DFT results

MoSSe, nanosheet by DFT-PBE -> electron effective mass m* 0.51 m0
GeSnS<sub>4</sub> in I-4 by DFT (LDA) (remark: doubtful: it relaxed to a cell whose proportions differ from the given one's by over 8%) -> electron effective mass m* 0.27 m0